Calculated properties

Compound & Case & Method & Remark & Result \\
\hline
the aqueous cleavage of the Si-Si bond of Si(SiH3)2(OH)-SiH3 (a cluster model of silicon) by HF & 6 further explicit waters, etchant at 1 mol/L, an alternative to the lowest path found, associative path & ωB97M-V/SMD//B3LYP-D4 & this method missed its lab check & effective activation Gibbs energy at 25 °C (maximum rise above the lowest preceding minimum, reactants included) 96.1 kJ/mol \\
the aqueous cleavage of the Ta-N bond of TaO(OH)2-NHTaO(OH)2 (a cluster model of the oxidised surface of a nitride of Ta) by HO2⁻ (keeping its O-O bond) & 3 further explicit waters, etchant at 1 mol/L, a path on which the metal first binds the new group & LC-ωPBE-D3(BJ)/SMD//B3LYP-D4 & this method missed its lab check; a lower path may exist; the metal has fewer neighbors than in many solids, so may react far more easily than its film; the metal may hold too few waters; ωB97M-V's barriers on metals are below measured ones; forms with a further bridge, which can be much lower, were left out & ΔG‡ at 25 °C (maximum rise in G from the reactants or any prior on- or off-path minimum) 56.8 kJ/mol; log₁₀(k_TST/s⁻¹) per bond (25 °C, [etchant] = 1 M) 2.8 \\
the aqueous cleavage of the Si-C bond of Si(OH)3-CH2CH2SiH3 (a cluster model of SiC or SiCO) by acid hydrolysis with H3O⁺ & 3 further explicit waters, etchant at 1 mol/L, an alternative to the lowest path found, direct path with no adduct & LC-ωPBE-D3(BJ)/SMD//B3LYP-D4 & this method missed its lab check; probably too high, as the hydronium must stay beside the bond & effective activation Gibbs energy at 25 °C (maximum rise above the lowest preceding minimum, reactants included) 211.4 kJ/mol \\
acid-assisted Si–Cl hydrolysis of SiCl3-Cl in water (acid: H3O⁺) & 3 added explicit waters, c(etchant) = 1 mol/L, associative path instead of the lowest path located & ωB97M-V/C-PCM//B3LYP-D4 & this method missed its lab check; probably too high, as the hydronium must stay beside the bond & effective activation Gibbs energy at 25 °C (maximum rise above the lowest preceding minimum, reactants included) 100.4 kJ/mol \\
aqueous-phase reaction in which HO2⁻ oxidizes the Ge-Ge bond of the germanium model cluster GeH(GeH3)(OH)-GeH3 & 3 additional explicit water molecules, 1 M etchant, stepwise oxidation, alternative to the lowest pathway found & r2SCAN-D4/SMD//B3LYP-D4 & this method missed its lab check; rough, as a constrained structure stands in for a saddle; ωB97M-V's barriers for Ge and SiGe are far above those from measured etch rates & effective activation Gibbs energy at 25 °C (maximum rise above the lowest preceding minimum, reactants included) 38.5 kJ/mol \\
the aqueous cleavage of the Y-O bond of Y(OH)2(H2O)-OY(OH)2(H2O) (a cluster model of Y2O3) by HF & 3 further explicit waters, etchant at 1 mol/L, a path on which the metal first binds the new group & ωB97M-V/SMD//B3LYP-D4 & this method missed its lab check; the metal has fewer neighbors than in many solids, so may react far more easily than its film; the metal may hold too few waters; ωB97M-V's barriers on metals are below measured ones; forms with a further bridge, which can be much lower, were left out & effective activation Gibbs energy at 25 °C (maximum rise above the lowest preceding minimum, reactants included) 40.2 kJ/mol; log₁₀(k_TST/s⁻¹) per bond (25 °C, [etchant] = 1 M) 5.7 \\
the aqueous oxidation of the Si-H bond of Si(SiH3)(OH)2-H (a cluster model of silicon) by peracetic acid & 3 further explicit waters, etchant at 1 mol/L, an alternative to the lowest path found, one-step oxidation & PBE0-D3(BJ)/SMD//B3LYP-D4 & this method missed its lab check & effective activation Gibbs energy at 25 °C (maximum rise above the lowest preceding minimum, reactants included) 92.6 kJ/mol \\
aqueous cleavage of the Si-N bond of Si(OH)3-NH2 (a cluster model of silicon nitride) by water (helped by acetic acid) & microsolvated by 3 extra waters, 1 mol/L etchant, associative route & r2SCAN-D4/SMD//B3LYP-D4 & this method missed its lab check; ωB97M-V's Si-N barriers are far below those from measured etch rates & effective activation Gibbs energy at 25 °C (maximum rise above the lowest preceding minimum, reactants included) 14.7 kJ/mol; log₁₀(k_TST/s⁻¹) per bond (25 °C, [etchant] = 1 M) 10.2 \\
oxidation in water of the germanium–hydrogen bond of Ge(GeH3)(OH)2-H, a cluster representing germanium, by H2O2 & single-step oxidation in 1 M etchant, 3 extra water molecules treated explicitly & ωB97M-V/SMD//B3LYP-D4 & this method missed its lab check; B3LYP-D4 and ωB97M-V disagree, so the saddle may be misplaced; probably too high, as this functional overestimates saddles with a long O-O bond; ωB97M-V's barriers for Ge and SiGe are far above those from measured etch rates & effective activation Gibbs energy at 25 °C (maximum rise above the lowest preceding minimum, reactants included) 161.9 kJ/mol; log₁₀(k_TST/s⁻¹) per bond (25 °C, [etchant] = 1 M) -15.6; log10 k_Eyring (second order, per bond, k in L mol⁻¹ s⁻¹, dilute limit, 25 °C) -15.6 \\
the aqueous oxidation of the Si-Si bond of SiH-Si at a corner of a ten-atom cage cut from silicon and capped with H, as on a (111) face (a cluster model of silicon) by H2O2 & 3 further explicit waters, etchant at 1 mol/L, one-step oxidation & ωB97M-V/SMD//B3LYP-D4 & this method missed its lab check & effective activation Gibbs energy at 25 °C (maximum rise above the lowest preceding minimum, reactants included) 120.9 kJ/mol; log₁₀(k_TST/s⁻¹) per bond (25 °C, [etchant] = 1 M) -8.4; log10 k_Eyring (second order, per bond, k in L mol⁻¹ s⁻¹, dilute limit, 25 °C) -8.4 \\
the aqueous cleavage of the Hf-O bond of Hf(OH)3-OY(OH)2(H2O) (a cluster model of doped or mixed HfO2) by acid hydrolysis with H3O⁺ & 3 further explicit waters, etchant at 1 mol/L, hydrolysis & r2SCAN-D4/SMD//B3LYP-D4 & this method missed its lab check; the metal has fewer neighbors than in many solids, so may react far more easily than its film; the metal may hold too few waters; ωB97M-V's barriers on metals are below measured ones; forms with a further bridge, which can be much lower, were left out & effective activation Gibbs energy at 25 °C (maximum rise above the lowest preceding minimum, reactants included) 33.5 kJ/mol; log₁₀(k_TST/s⁻¹) per bond (25 °C, [etchant] = 1 M) 6.9 \\
aqueous oxidation of the Si-H bond of Si(BH3⁻)(SiH3)(OH)-H (a cluster model of silicon with boron) by H2O2 & single-step oxidation in 1 M etchant, 3 extra water molecules treated explicitly & DLPNO-CCSD(T)/CBS//B3LYP-D4 plus ωB97M-V/SMD solvation & this method missed its lab check; B3LYP-D4 and ωB97M-V disagree, so the saddle may be misplaced & effective activation Gibbs energy at 25 °C (maximum rise above the lowest preceding minimum, reactants included) 126.5 kJ/mol; log₁₀(k_TST/s⁻¹) per bond (25 °C, [etchant] = 1 M) -9.4 \\